According to r2SCAN-D4/SMD//B3LYP-D4 with no outer waters, the aqueous conversion of [Hf(C2H5O2)(OH)(H2O)6]²⁺ (dodecahedral, singlet, ligand bound by 1 alcohol O, protonated at alcohol O) to [Hf(C2H5O2)(OH)(H2O)5]²⁺ (pentagonal bipyramidal, singlet, ligand bound by 1 alcohol O, protonated at alcohol O) (balanced by liquid water; ligand, in any protonation state: ethylene glycol) (remark: not checked against measurements) has a standard Gibbs energy change at 25 °C of -7.6 kJ/mol.